| formula | system | theory | remark | defect-induced increase in the s-electron population of the atom's sphere |
|---|---|---|---|---|
| low-density a-InGaZnO4 model with ρ = 5.53 g·cm⁻³ | Zn atom (with a share of the trapped electrons; neighbours O at 2.00, 2.07 and 2.21 Å; nearest metal Zn at 2.49 Å; 4.1 Å from the defect) at interstitial H (charge -1; as a hydroxyl; nearest metals Ga at 2.4 Å, Zn at 2.5 Å, Zn at 2.5 Å, Zn at 2.9 Å and Ga at 3.1 Å) | r²SCAN | a learned potential made the glass; it may ionize in a larger cell; metals trap two of the electrons, and in HSE06 such forms are almost never as stable as charge +1; includes a lasting rearrangement of the glass | 0.12 |